1. Sr3Ag2Zn2P4 (P-3m1, no. 164): PBEsol C33 98.13 GPa, C44 35.81 GPa, ν (Hill average) 0.251, speed of sound (longitudinal, polycrystalline) 4.811 km s⁻¹, transverse sound velocity vt of the polycrystalline aggregate 2.774 km s⁻¹, Debye temperature (elastic) 329.5 K